Simulation summary

* GaHf3C [Cmcm, orthorhombic]: HSE06 hybrid DFT calculated energy gap 0.00 eV
* carbon diselenide [Pa-3, cubic]: r²SCAN+rVV10 calculated energy gap 2.61 eV
* ZrPt3TeSe7 [P3m1, trigonal], P = 2 GPa: HSE06+D3(BJ) calculated energy gap 0.00 eV
* C28H24N2O4Se4 [P-1]: DD-r²SCANH calculated energy gap 2.59 eV
* TiK2Br4I2 [C2/m, monoclinic]: M08-HX calculated energy gap 5.11 eV
* AgRbSiCl6 [P312, trigonal], P = 2 GPa: HSE06 hybrid DFT calculated energy gap 4.30 eV
* PbAu2Ag [Cmc21, orthorhombic]: HSE06 hybrid DFT calculated energy gap 0.00 eV
* Ga2BiScO6 [P-3, trigonal]: HSE06 hybrid DFT calculated energy gap 3.74 eV
* Mo3WO12 [Cm], +2% biaxial strain in the (001) plane: GW (G₀W₀@HSE06) calculated energy gap 3.90 eV
* PtPd2Co2 [I4mm, tetragonal]: r2SCAN meta-GGA calculated energy gap 0.00 eV
* SnHgCuAgSe4 [Aem2, orthorhombic]: MS0 calculated energy gap 0.00 eV
* B2 AlPd [Pm-3m, cubic], biaxial ε∥ = -0.8%, (001) plane: HSE06 hybrid DFT calculated energy gap 0.00 eV
* Ga2InNAs2 [Imm2, orthorhombic]: PBEsol+D3(BJ) calculated energy gap 0.00 eV
* Ag3TeO3F3 [R3, rhombohedral]: PBEsol+D3(BJ) calculated energy gap 0.00 eV
* Zn3LiKO4 [Cm, monoclinic], biaxial ε∥ = +1.5%, (001) plane: TPSS calculated energy gap 1.74 eV
* Ga3In3NP4As [P1, triclinic], biaxial ε∥ = -0.75%, (010) plane: r²SCAN0 calculated energy gap 1.94 eV